| crystal | space group | theory | volume [Å³ per atom] |
|---|---|---|---|
| V$_2$Ga$_2$C | P6$_3$/mmc, hexagonal | r2SCAN | 13.1 |